crystal, space group, theory, computed energy gap [eV]
La2TiZnAs2O2, P-4m2, HSE06, 0.0